First-principles data

NbPd$_{5}$Ag$_{2}$ in No. 139, In dopant on a Pd site (next to 4 Ag, 2 Nb and 6 Pd), 1/20 substitution by r2SCAN => lattice parameter along the a axis 3.982 Å, lattice parameter c 16.03 Å, average nearest-neighbor distance at the 12-coordinate dopant site 2.858 Å, relative variation of the volume per atom 1.293 %
MgGa3 in Pm-3m, (111) surface, 7.2 Å film by HSE06 (remark: doubtful: it includes the strain energy of another functional's geometry) => surface energy σ 0.55 J m⁻²